amorphous InGaZnO4 with 6.9 OH per nm², surface Zn atom (bonded to 3 O, and to Cl of the adsorbate; 0.8 Å below the adsorbate-free surface's top heavy atom) beside intact adsorbed Si2Cl6, coverage 0.86 per nm² | HSE06 ΔSCF on r2SCAN+rVV10 geometries (remark: its lab check passed, but had no case like this; one small patch, and a learned potential made the glass; the surface is metastable, as it has a lower form; its calibration, in a metal, may not carry over; at best metastable, as a reacted form is lower; a bond of the surface opens) | core-level Zn 2p3/2 binding energy (from the vacuum level of the adsorbate-free surface, calibrated to one measured line) 1026.90 eV
clean (10-10) surface of wurtzite ZnO, surface Zn atom (bonded to 3 O, and to Cl of the adsorbate; level with the adsorbate-free surface's top heavy atom; one of 3 alike) beside the adsorbed product of the step MoO2Cl* → MoO2* + Cl* (earlier: MoO2Cl2 dissociates at its bond to Cl), surface concentration Γ = 0.75 nm⁻² | PBEsol ΔSCF on r2SCAN+rVV10 geometries (remark: its lab check passed, but had no case like this; its calibration, in a metal, may not carry over; the product may have lower forms) | core-level Zn 2p3/2 binding energy (from the vacuum level of the adsorbate-free surface, calibrated to one measured line) 1026.62 eV